ordered Mg₀.₅Zn₀.₅O (Pmc2₁), substitutional P on the Mg site, ordered phase of the alloy
functional: DD-RSH-CAM
remark: this charge state isn't settled
distance between P and its nearest neighbor O in the +3 charge state: 1.54 Å
P off-site displacement, q = +3: 0.05 Å
distance between P and its nearest neighbor O in the +2 charge state: 1.54 Å
P off-site displacement, q = +2: 0.05 Å
distance between P and its nearest neighbor O in the +1 charge state: 1.61 Å
P off-site displacement, q = +1: 0.13 Å

alpha-NbO₂ (I4₁/a), P interstitial
functional: r2SCAN
remark: this charge state isn't settled
distance between P and its nearest neighbor O in the +7 charge state: 1.64 Å
distance between P and its nearest neighbor O in the +5 charge state: 1.66 Å